We ran GGA-PBEsol on ZrV3 (Fm-3m) and found that its crystal density is 6.759 g/cc, its average distance from each atom to its closest neighbor is 2.690 Å, its lattice parameter a is 6.213 Å, its average distance from V to its 8 nearest neighbors is 2.690 Å and its average distance from Zr to its 8 nearest neighbors is 2.690 Å. When CsSn (Cmcm) is calculated with GGA-PBEsol, the crystal density is 4.393 g/cc, the average distance from each atom to its closest neighbor is 3.387 Å, the lattice parameter a is 5.915 Å, the lattice parameter b is 14.19 Å, the length of lattice vector c is 4.533 Å and the mean Cs-site bond distance (CN = 15) is 4.381 Å. When C3 Ta2 Ti1 (I4/mmm) is calculated with GGA-PBEsol, the crystal density is 11.60 g/cc, the average distance from each atom to its closest neighbor is 2.162 Å, the lattice parameter a is 3.113 Å, the length of lattice vector c is 13.17 Å and the mean Ti-site bond distance (CN = 6) is 2.192 Å. We ran GGA-PBEsol on C2 Nb1 Ta1 (P4/nmm) and found that its crystal density is 11.27 g/cc, its average distance from each atom to its closest neighbor is 2.212 Å, its lattice parameter a is 3.142 Å, its length of lattice vector c is 8.896 Å and its mean Nb-site bond distance (CN = 6) is 2.226 Å.